Calculations on monoclinic Ba₂LaNbO₆ (C2/m) (+1.5% uniaxial strain along [010]) with vdW-DF-C09 yield a calculated direct gap E_g,dir of 3.163 eV.
With PBEsol+D3(BJ), we obtain for GaAl4P4As (I-4) a cell volume per atom of 20.5 Å^3/atom.